According to HSE, N on Se's site beside a vacancy of Se in the same plane in free-standing monolayer 2H-MoSe2 (remark: such sites, shapes and spins missed their lab check) has a nearest-neighbour N–Mo distance in charge state -1 of 1.93 angstrom, an atomic charge of N by Bader partitioning, total charge -1 of -1.21 e, a nearest-neighbour N–Mo distance in charge state -2 of 1.98 angstrom and an atomic charge of N by Bader partitioning, total charge -2 of -1.22 e.
At the HSE level, N interstitial impurity inside a free-standing trigonal-prismatic (2H) MoTe2 monolayer (remark: the same atoms are lower as another defect; such sites, shapes and spins missed their lab check) shows a nearest-neighbour N–Mo distance in charge state -1 of 2.05 angstrom, an atomic charge of N by Bader partitioning, total charge -1 of -1.15 e, a nearest-neighbour N–Mo distance in charge state -2 of 1.93 angstrom and an atomic charge of N by Bader partitioning, total charge -2 of -1.17 e.